Compound & Symmetry & System & Method & Remark & Result \\
\hline
MgNiO$_{2}$ & R$\bar{3}$m & - & r2SCAN+U, with HSE06's ε∞ & - & low-frequency dielectric constant 10.4 \\
RhTa$_{9}$O$_{24}$ & P1 & - & DFT-r2SCAN & - & ε$_{∞}$ (r2SCAN) 5.59 \\
GdMgRuB$_{6}$ & Pmma & - & DFT-r2SCAN & - & modulus of elasticity in shear 174 GPa; E-modulus 406 GPa \\
Se$_{11}$S & C2 & - & r2SCAN+rVV10 & - & bulk modulus 21 GPa \\
SiOF$_{6}$ & Cm & - & r2SCAN+rVV10 & - & net spin moment 0.00 μB/atom \\
K$_{3}$AuO & Pm$\bar{3}$m & temperature: 900, bands: hse06, carriers: holes, doping: 19 & strained cells' levels (r2SCAN, without spin-orbit coupling) & - & hole deformation potential 2.1 eV \\
Ge$_{3}$W$_{4}$S$_{11}$ & P$\bar{3}$ & - & r2SCAN+rVV10 & - & enthalpy of formation -0.69 eV/atom \\
PdCrNbO$_{6}$ & P$\bar{4}$2$_{1}$m & - & DFT-HSE06 & - & calculated minimum direct band gap 1.51 eV \\
α-GaF$_{3}$ (10$\bar{1}$0) surface & - & - & DFT-r2SCAN & - & E$_{surf}$ 0.88 J m⁻² \\
Be$_{2}$PN$_{3}$ & Cmc2$_{1}$ & - & DFT-r2SCAN & - & bulk modulus 231 GPa \\
half-Heusler TiNiGe & F-43m & temperature: 300, grain: 20 & r2SCAN+rVV10 & - & c-axis lattice thermal conductivity at 300 K from the Boltzmann transport equation with r2SCAN 26.82 W/m-K \\
RbNiGa$_{4}$As$_{2}$ & R$\bar{3}$m & - & DFT-r2SCAN & - & calculated energy gap 0.00 eV \\
CsHgF4 & C2/c & - & r2SCAN+rVV10 & the magnetic order is undecided & largest atom-resolved magnetic moment 0.34 μ_B; saturation magnetisation μ_0M_s 0.10 T; E(lowest non-FM order) − E(FM) -3 meV per magnetic atom \\
Sm$_{7}$Mo$_{7}$O$_{30}$ & R$\bar{3}$ & - & r2SCAN+U & - & r2SCAN+U full-QHA orientation-averaged linear expansion coefficient α$_{L}$(300 K) 7.5 ppm/°C; fraction of the positive contribution to thermal expansion canceled by modes with negative Grüneisen parameters at 300 K (r2SCAN+U) 0.00 % \\
MgNi$_{3}$O$_{4}$ & P4/mmm & - & r2SCAN+U & - & volume per atom 9.2 Å³ per atom \\
Cu7Be6 & I4/mmm & (001) surface & DFT-r2SCAN & - & E$_{surf}$ 1.74 J m⁻² \\
InGa$_{3}$O$_{4}$(OH)$_{4}$ & Pm & - & DFT-r2SCAN & - & volume per atom 8.8 Å³ per atom \\
MgSc(CN2)N & R3m & temperature: 300 & Boltzmann equation in r2SCAN & - & lattice thermal conductivity (κ$_{xx}$ + κ$_{yy}$ + κ$_{zz}$)/3 at 300 K in r2SCAN 14.3 W/m-K; 300 K lattice thermal conductivity (LTC) in the lowest-κ direction from r2SCAN Boltzmann transport calculations 10.69 W/m-K; ratio of largest to smallest principal lattice thermal conductivity at 300 K from the phonon Boltzmann equation at the r²SCAN level 1.50; average relative linewidth ⟨Γ/ω⟩ at 300 K from the r2SCAN phonon Boltzmann equation 1.39 %; relative coherence contribution to the lattice thermal conductivity at 300 K (BTE, r2SCAN) 1.72 % \\
Hf2CoCuSn2 & I-42d & - & DFT-HSE06 & - & calculated minimum direct band gap 0.76 eV \\
CdSb$_{2}$S$_{4}$ & C2/m & - & r2SCAN+rVV10 & - & volume per atom 26.9 Å³ per atom \\
PdBr2 & Pnma & - & strained cells' levels (r2SCAN, without spin-orbit coupling) & - & electron deformation potential 0.5 eV \\
LuNiSi$_{3}$ & Cmmm & - & DFT-r2SCAN & - & enthalpy of formation -0.67 eV/atom \\
Si$_{2}$Se$_{3}$ & C2 & - & DFT-r2SCAN & - & bulk modulus 14 GPa \\
Ba$_{2}$PtIn$_{2}$BiAs$_{2}$ & P3m1 & - & r2SCAN with spin-orbit coupling & - & r2SCAN mean spin splitting at E$_{F}$ 159 meV \\